Task: estimate the PBEsol result for trigonal InZnRbBr6 (#149).
Answer: lowest q = 0 optical phonon frequency ν_opt (minus sign if imaginary) 42.70 cm^-1, one-third of the trace of the high-frequency dielectric tensor 3.394, long-wavelength index of refraction (isotropic average) 1.842 and signed birefringence (nε − nω) -0.211

Q: What does HSE06 give for cubic GaAuYHg (#216)?
A: The B0 is 82 GPa.